Simulation summary

Calculations on Ru diffusion along the Σ3 (112)[1-10] symmetric tilt grain boundary in bcc Mo with DFT (PBEsol) (remark: the same calculation in r2SCAN missed its lab check) yield an E<sub>m</sub>(Ru_Mo–V_Mo) along [1-10] of 1.33 eV and an E<sub>m</sub>(Ru_Mo–V_Mo) along [11-1] of 1.37 eV.